Computed values

At the r2SCAN on r2SCAN+rVV10 geometries level, a surface Rh atom (bonded to H and 9 Rh, and to Si of the adsorbate; 0.1 Å above the adsorbate-free surface's top heavy atom; one of 3 alike) beside reacted SiH3(NMe2) (split into C2H6NSi (on Rh) and 3 × H (on Rh)) on bare Rh(111) (coverage 1.01 per nm²) (remark: other products may be lower) shows a ground-state QTAIM charge of Rh of -0.34 e and a q_Bader(Rh) with the core hole (hole charge included) of -0.38 e.
At the r2SCAN meta-GGA level, substitutional rhodium on an tantalum site in a-Ta50C25N25 (site average) (remark: a learned potential made the glass) shows a q_Bader(Rh) of -0.23 e, a QTAIM atomic volume of Rh of 16.9 Å³, an atomic magnetic moment of Rh of 0.0 μB and a nearest-neighbor distance of Rh of 2.04 Å.